Crystal  Space group  Theory  Result
PtAlCrSe4  P21/m  r2SCAN+rVV10  cell volume per atom 21.8 Å^3/atom
scheelite-type SrMoO4  #88  DFT-HSE06  calculated direct gap E_g^dir 5.25 eV
Ni2HfO4  #141  r2SCAN+U  E_form -2.28 eV per atom
BeGe2P2  #81  r2SCAN+rVV10  total magnetic moment per atom 0.00 μB per atom